When the CpNi(allyl)/H₂O₂ thermal ALD process for Ni on a Ni(111) surface (doses: 10 Pa for 2 s then 100 Pa for 10 s, with 5 s purges) is calculated with a mean-field microkinetic model on rev-vdW-DF2 (worse than guessing on published processes) (remark: this model missed its lab check; may miss an oxide, with no Hubbard U; the model has no sink for the precursor's carbon, so any that stays limits growth; no growth of Ni, with solid C favoured; that may be false, as this functional puts deposition too far uphill), the net Ni deposition per ALD cycle at 100 °C is 0.00 atoms/nm² and the net Ni deposition per ALD cycle at 200 °C is 0.00 atoms/nm².
When thermal ALD of Ni2Si on Ni-terminated δ-Ni2Si(100) (axes b < a < c) from Ni(PF3)4, then SiH2I2 (doses: 10 Pa for 2 s then 100 Pa for 10 s, with 5 s purges) is calculated with a mean-field microkinetic model on r2SCAN+rVV10//rev-vdW-DF2 (worse than guessing on published processes) (remark: this model missed its lab check; growth from the precursor alone may be false; some by-products' volatility is assumed; saturation is unsure, as dense layers rebuild the surface; unlimited, CVD-like growth from an endless supply of gas, off the film's composition; the precursor alone deposits more if its residues can form a compound; not yet steady), the net Ni deposition per ALD cycle at 400 °C is 1.4 atoms/nm² and the net Si deposition per ALD cycle at 400 °C is 2.9 atoms/nm².